| formula | space group | case | functional | remark | result |
|---|---|---|---|---|---|
| amorphous-phase InGaZnO4 | - | O atom (neighbours Ga at 1.83 Å (which has 4 O), Zn at 1.98 Å (4 O), Zn at 2.10 Å (4 O), In at 2.23 Å (6 O)), melt-quench model no. 8, without defects, 1 eV smearing, energy calibration from the experimental ZnO peak position | r2SCAN with half a core hole | not checked against measurements; a learned potential made the glass | peak cross-section of the O K-edge absorption (1st of 3 peaks) 0.91 Mb; peak cross-section of the O K-edge absorption (2nd of 3 peaks) 1.20 Mb; peak cross-section of the O K-edge absorption (3rd of 3 peaks) 0.53 Mb |
| amorphous SiO2 with 4.1×10¹⁴ OH/cm² | - | MoO2Cl2 adsorbed on a full inhibitor layer of bis(dimethylamino)dimethylsilane (bound by SiMe2(NMe2)2 + H* → SiC4H12N* + C2H7N; 2.1 per nm²), simulation cell cross-section 1.45 nm² | transition-state theory on optB88-vdW//r2SCAN+rVV10 | not checked against measurements; one patch of a glass that a learned potential made; the slab has a lower form; with estimated vibrations | Arrhenius activation energy of molecular desorption (400 °C) 0.83 eV; log10 of the rate constant of molecular desorption in s⁻¹ (250 °C) 9.5; log10 of the rate constant of molecular desorption in s⁻¹ (400 °C) 11.3; log10 of the rate constant of molecular desorption in s⁻¹ (550 °C) 12.4 |
| hydroxylated monoclinic HfO2(-111) surface (2.3 terminal OH/nm², 2.3 bridging OH/nm²) | - | surface Hf atom (bonded to 6 O, and to O of the adsorbate; 1.6 Å below the adsorbate-free surface's top heavy atom; one of 2 alike) beside intact adsorbed Si(OEt)4, θ = 0.76 nm⁻² | r2SCAN+rVV10 | - | shortest bond length Hf-O 2.03 Å; longest bond length Hf-O 2.26 Å; bond length Hf-O (to the adsorbate) 2.16 Å |
| diamond cubic Si | Fd-3m, cubic | substitutional Rh atom (RhSi), charge-state-specific ground-state geometry | HSE06 | - | lowest principal value of the elastic dipole (positive if it expands the crystal) (charge 0) -5.7 eV; middle principal value of the elastic dipole (positive if it expands the crystal) (charge 0) -4.8 eV; highest principal value of the elastic dipole (positive if it expands the crystal) (charge 0) 3.3 eV |
| P at the Σ5 (001) twist grain boundary in bcc Mo | - | Γ = 1/0.99 atoms/nm² | RPBE | only its sign in r2SCAN was checked against measurements | Rice-Wang change in the work of separation per solute atom (negative if embrittling) (solute at its most stable site on either fracture surface) -1.93 eV |